Calculated properties

PBEsol run on (10-10) ScZr₂N₃ surface (space group P-3m1, No. 164), 11.1 Å film finished: density of states within about 0.2 eV of the Fermi energy = 0.404 states/eV per atom
r2SCAN+rVV10 run on Ca₂NiCuSn₄ (space group Amm2, No. 38) finished: density of states within about 0.2 eV of the Fermi energy = 0.349 states/eV per atom
v2-sregTM run on W3CrB4 (space group Imm2), (100) surface, 7.7 Å film finished: density of states within about 0.2 eV of the Fermi energy = 0.641 states/eV per atom
r2SCAN+SOC run on WMoSi2 (space group P4mm) finished: density of states within about 0.2 eV of the Fermi energy = 0.285 states/eV per atom, average vF = 4.192 10⁵ m/s
HSEsol run on Ba3CuIn (space group C2/m), (110) surface, 8.4 Å film finished: density of states within about 0.2 eV of the Fermi energy = 0.816 states/eV per atom
PBEsol run on Ti₂CoAl (space group R3m, No. 160) finished: density of states within about 0.2 eV of the Fermi energy = 0.982 states/eV per atom, average vF = 1.950 10⁵ m/s, maximum atom-resolved spin moment = 0.128 μ_B
optB86b-vdW run on (0001) D024 TiPt₃ surface, 15.7 Å film finished: density of states within about 0.2 eV of the Fermi energy = 0.508 states/eV per atom
r2SCAN+D3(BJ) run on NbF₄ (niobium(IV) fluoride) (space group I4/mmm, No. 139), nanosheet, 1 layer finished: density of states within about 0.2 eV of the Fermi energy = 0.320 states/eV per atom
HISS run on (11-20) PdCo₂NiGe₂ surface (space group P3m1, No. 156), 4.0 Å film finished: density of states within about 0.2 eV of the Fermi energy = 0.281 states/eV per atom, spin polarisation in the vicinity of the Fermi level = 11.84 %, maximum atom-resolved spin moment = 1.931 μ_B
r2SCAN+SOC run on (11-20) PdCuSn₂ surface (space group P-3m1, No. 164), 6.1 Å film finished: density of states within about 0.2 eV of the Fermi energy = 0.395 states/eV per atom
HISS run on Y7Pd2S2 (space group Imm2), (010) surface, 14.9 Å film finished: density of states within about 0.2 eV of the Fermi energy = 0.808 states/eV per atom
r2SCAN run on Ti₂VMo₂, slab model of the (0001) surface, about 14 Å thick (on the ordered crystal's own axes) finished: density of states within about 0.2 eV of the Fermi energy = 1.177 states/eV per atom